Simulation summary

* monoclinic Co(NO<sub>3</sub>)<sub>2</sub>·2H<sub>2</sub>O [No. 14]: r²SCAN+U+rVV10 rms displacement along one axis at 0 K (Co) 0.046 Å, rms displacement along one axis at 0 K (N) 0.056 Å, rms displacement along one axis at 0 K (H) 0.153 Å, rms displacement along one axis at 0 K (O) 0.069 Å
* SrNiCoF6 [P-31c]: r²SCAN+U rms displacement along one axis at 0 K (Sr) 0.042 Å, rms displacement along one axis at 0 K (Ni) 0.043 Å, rms displacement along one axis at 0 K (Co) 0.044 Å, rms displacement along one axis at 0 K (F) 0.066 Å
* tetragonal Sn<sub>2</sub>Ba<sub>3</sub> [No. 96]: r²SCAN rms displacement along one axis at 0 K (Ba) 0.045 Å, rms displacement along one axis at 0 K (Sn) 0.043 Å
* monoclinic Mo<sub>2</sub>InBi<sub>3</sub>O<sub>12</sub> [No. 15]: r²SCAN rms displacement along one axis at 0 K (Bi) 0.032 Å, rms displacement along one axis at 0 K (In) 0.034 Å, rms displacement along one axis at 0 K (Mo) 0.037 Å, rms displacement along one axis at 0 K (O) 0.063 Å
* monoclinic Cu<sub>2</sub>SiSe<sub>3</sub> [No. 9]: r²SCAN rms displacement along one axis at 0 K (Cu) 0.054 Å, rms displacement along one axis at 0 K (Si) 0.049 Å, rms displacement along one axis at 0 K (Se) 0.042 Å
* tetragonal AgYTe<sub>2</sub> [No. 113]: r²SCAN+rVV10 rms displacement along one axis at 0 K (Ag) 0.053 Å, rms displacement along one axis at 0 K (Y) 0.043 Å, rms displacement along one axis at 0 K (Te) 0.040 Å
* monoclinic Y<sub>2</sub>CaTe<sub>4</sub> [No. 10]: r²SCAN+rVV10 rms displacement along one axis at 0 K (Ca) 0.054 Å, rms displacement along one axis at 0 K (Y) 0.042 Å, rms displacement along one axis at 0 K (Te) 0.040 Å
* Cd3BeS4 [I-42m]: r²SCAN rms displacement along one axis at 0 K (Cd) 0.045 Å, rms displacement along one axis at 0 K (Be) 0.070 Å, rms displacement along one axis at 0 K (S) 0.051 Å
* cubic Rh [No. 225]: r²SCAN rms displacement along one axis at 0 K (Rh) 0.032 Å
* rhombohedral CsZr<sub>2</sub>P<sub>3</sub>O<sub>12</sub> [No. 167]: r²SCAN rms displacement along one axis at 0 K (Cs) 0.049 Å, rms displacement along one axis at 0 K (Zr) 0.033 Å, rms displacement along one axis at 0 K (P) 0.039 Å, rms displacement along one axis at 0 K (O) 0.062 Å
* trigonal Mn<sub>2</sub>SrF<sub>6</sub> [No. 162]: r²SCAN+U rms displacement along one axis at 0 K (Sr) 0.043 Å, rms displacement along one axis at 0 K (Mn) 0.047 Å, rms displacement along one axis at 0 K (F) 0.070 Å
* trigonal AlBaGeH [No. 156]: r²SCAN rms displacement along one axis at 0 K (Ba) 0.039 Å, rms displacement along one axis at 0 K (Al) 0.053 Å, rms displacement along one axis at 0 K (Ge) 0.044 Å, rms displacement along one axis at 0 K (H) 0.134 Å
* BaZnPF [P4/nmm]: r²SCAN rms displacement along one axis at 0 K (Ba) 0.038 Å, rms displacement along one axis at 0 K (Zn) 0.048 Å, rms displacement along one axis at 0 K (P) 0.052 Å, rms displacement along one axis at 0 K (F) 0.064 Å
* tetragonal PdKPS<sub>4</sub> [No. 136]: r²SCAN+rVV10 rms displacement along one axis at 0 K (K) 0.073 Å, rms displacement along one axis at 0 K (Pd) 0.046 Å, rms displacement along one axis at 0 K (P) 0.054 Å, rms displacement along one axis at 0 K (S) 0.062 Å
* monoclinic LaSO<sub>4</sub>Cl [No. 14]: r²SCAN rms displacement along one axis at 0 K (La) 0.037 Å, rms displacement along one axis at 0 K (S) 0.042 Å, rms displacement along one axis at 0 K (Cl) 0.055 Å, rms displacement along one axis at 0 K (O) 0.065 Å
* TlBiTe2 [R-3m]: r²SCAN+rVV10 rms displacement along one axis at 0 K (Tl) 0.045 Å, rms displacement along one axis at 0 K (Bi) 0.039 Å, rms displacement along one axis at 0 K (Te) 0.041 Å
* hexagonal ZnNa<sub>6</sub>S<sub>4</sub> [No. 186]: r²SCAN rms displacement along one axis at 0 K (Na) 0.073 Å, rms displacement along one axis at 0 K (Zn) 0.048 Å, rms displacement along one axis at 0 K (S) 0.058 Å
* rock-salt NaCl [No. 225]: r²SCAN rms displacement along one axis at 0 K (Na) 0.072 Å, rms displacement along one axis at 0 K (Cl) 0.062 Å
* zinc-blende AlP [No. 216]: r²SCAN rms displacement along one axis at 0 K (Al) 0.051 Å, rms displacement along one axis at 0 K (P) 0.048 Å
* monoclinic Ru<sub>2</sub>TiSr<sub>6</sub>O<sub>12</sub> [No. 12]: r²SCAN rms displacement along one axis at 0 K (Sr) 0.040 Å, rms displacement along one axis at 0 K (Ti) 0.038 Å, rms displacement along one axis at 0 K (Ru) 0.029 Å, rms displacement along one axis at 0 K (O) 0.060 Å
* CsCoF3 [C2/m]: r²SCAN+U rms displacement along one axis at 0 K (Cs) 0.044 Å, rms displacement along one axis at 0 K (Co) 0.043 Å, rms displacement along one axis at 0 K (F) 0.067 Å
* orthorhombic SnRhCuS<sub>4</sub> [No. 74]: r²SCAN rms displacement along one axis at 0 K (Cu) 0.050 Å, rms displacement along one axis at 0 K (Rh) 0.032 Å, rms displacement along one axis at 0 K (Sn) 0.036 Å, rms displacement along one axis at 0 K (S) 0.046 Å
* Pt5TlSi [P4/mmm]: r²SCAN rms displacement along one axis at 0 K (Pt) 0.032 Å, rms displacement along one axis at 0 K (Tl) 0.032 Å, rms displacement along one axis at 0 K (Si) 0.046 Å
* beta′-Mg<sub>9</sub>Si<sub>5</sub>: r²SCAN rms displacement along one axis at 0 K (Mg) 0.062 Å, rms displacement along one axis at 0 K (Si) 0.055 Å
* orthorhombic SnInAgS<sub>4</sub> [No. 74]: r²SCAN rms displacement along one axis at 0 K (Ag) 0.049 Å, rms displacement along one axis at 0 K (In) 0.041 Å, rms displacement along one axis at 0 K (Sn) 0.039 Å, rms displacement along one axis at 0 K (S) 0.051 Å
* tetragonal Sm<sub>4</sub>Si<sub>2</sub>O<sub>7</sub>S<sub>3</sub> [No. 141]: r²SCAN rms displacement along one axis at 0 K (Sm) 0.033 Å, rms displacement along one axis at 0 K (Si) 0.040 Å, rms displacement along one axis at 0 K (O) 0.056 Å, rms displacement along one axis at 0 K (S) 0.054 Å
* rhombohedral CuAgF<sub>6</sub> [No. 148]: r²SCAN rms displacement along one axis at 0 K (Ag) 0.034 Å, rms displacement along one axis at 0 K (Cu) 0.037 Å, rms displacement along one axis at 0 K (F) 0.064 Å
* monoclinic Mg<sub>3</sub>SrSi<sub>2</sub> [No. 12]: r²SCAN rms displacement along one axis at 0 K (Sr) 0.046 Å, rms displacement along one axis at 0 K (Mg) 0.061 Å, rms displacement along one axis at 0 K (Si) 0.056 Å
* wolframite TaInO<sub>4</sub> [No. 13]: r²SCAN rms displacement along one axis at 0 K (In) 0.032 Å, rms displacement along one axis at 0 K (Ta) 0.027 Å, rms displacement along one axis at 0 K (O) 0.054 Å
* ScInF6 [No. 148]: r²SCAN rms displacement along one axis at 0 K (Sc) 0.043 Å, rms displacement along one axis at 0 K (In) 0.036 Å, rms displacement along one axis at 0 K (F) 0.069 Å
* C15b Ni<sub>4</sub>MgY: r²SCAN rms displacement along one axis at 0 K (Y) 0.038 Å, rms displacement along one axis at 0 K (Mg) 0.057 Å, rms displacement along one axis at 0 K (Ni) 0.042 Å
* Gd2GeB2O8 [Pbcn]: r²SCAN rms displacement along one axis at 0 K (Gd) 0.031 Å, rms displacement along one axis at 0 K (Ge) 0.034 Å, rms displacement along one axis at 0 K (B) 0.049 Å, rms displacement along one axis at 0 K (O) 0.053 Å